| formula | space group | system | theory | remark | result |
|---|---|---|---|---|---|
| the gas-phase dissociative ionization e⁻ + IrCp(CO)(PMe3) → Ir(CO)(PMe3) + Cp⁺ + 2 e⁻ | - | - | r2SCAN-D4//ωB97X-D3(BJ) | not checked against measurements | thermodynamic threshold energy at 0 K 12.11 eV |
| OH-terminated amorphous SiO₂ (4.1 OH nm⁻²) | - | reaction [C2H2N3]* + Ru(tmm)(CO)3 → [C2H2N3]Ru(tmm)(CO)2* + CO (Ru(tmm)(CO)3 = tricarbonyl(trimethylenemethane)ruthenium) at a full inhibitor layer of 1,2,4-triazole (bound by triazole + OH* → C2H2N3* + H2O; 3.4 per nm²), less one molecule per cell,, in-plane cell area 1.45 nm² | r2SCAN+rVV10 | not checked against measurements; one patch of a glass that a learned potential made; the slab has a lower form | ΔE_rxn (separated reactants → adsorbed products) 0.35 eV; energy of the separated products relative to the separated reactants 0.56 eV |
| Cl_i in a-In-Ga-O (In:Ga = 1:2) | - | at a site where it relaxes in charge state -1 to a chloride ion with one Cl–Ga bond of 2.50 Å and two Cl–In bonds of 2.85 and 2.87 Å, Fermi level at the CBM, relative to ½Cl₂ | HISS | a learned potential made the glass; not checked against measurements; one site in one model | formation energy of the defect in the -1 charge state -0.53 eV |
| amorphous InGaZnO₄ with a low mass density of 5.53 g cm⁻³ | - | O atom (bonded to 3 Ga; 3.75 Å from the defect) at interstitial H (charge -1; as H on metal; nearest metals Zn at 1.7 Å, In at 1.9 Å, Ga at 3.1 Å, Ga at 3.4 Å and Zn at 3.4 Å) | LAK on r2SCAN geometries | such values missed their lab check; a learned potential made the glass; usually not the lowest form at this charge | ¹⁷O quadrupole coupling constant (C_Q) 4.28 MHz |
| sapphire (Al₂O₃) | - | aluminum-site iron (Fe_Al), q = +2, 3 unpaired e⁻, directional avg., excl. free-carrier scattering | PBEsol (partly with r2SCAN force constants) + T-matrix and Boltzmann transport | the same calculation in r2SCAN missed its lab check on dopants that give free carriers; the defect's scattering is probably a little low; leaves out scattering by the defect's spin or reorientation | threshold defect concentration (10% decrease in lattice thermal conductivity κ_lat, 300 K) 6.1e+19 cm^-3 |
| the reaction CN* → C* + N* on Ru(10-15) | - | - | r2SCAN+rVV10//rev-vdW-DF2 | the same calculation in rev-vdW-DF2 missed its lab check | activation energy from the adsorbed reactant 1.46 eV |
| Ni1 Sb2 | #58 | r2SCAN-optimized geometry with lattice parameters c < a < b | r2SCAN + spin-orbit coupling | - | ρλ along the a axis at constant λ 16.1 ×10⁻¹⁶ Ω m²; resistivity–mean free path product for transport along b, constant-λ approximation 17.5 ×10⁻¹⁶ Ω m²; resistivity–mean free path product for transport along c, constant-λ approximation 13.5 ×10⁻¹⁶ Ω m²; ρλ (constant λ, from direction-averaged σ) 15.5 ×10⁻¹⁶ Ω m² |
| bare RuAl(110) | - | C atom (bonded to 3 C and Ru; one of 2 alike) of intact adsorbed tricarbonyl(2,3-dimethylbutadiene)ruthenium, coverage 1.00 per nm² | RPBE ΔSCF on r2SCAN+rVV10 geometries | not checked against measurements; at best metastable, as a reacted form is lower; a charge-transfer final state, so the main line may lie higher | core-level C 1s binding-energy shift (relative to C bonded to 3 C and Ru in gaseous Ru(dmbd)(CO)3, after adding the adsorbate-free surface's work function) -1.68 eV |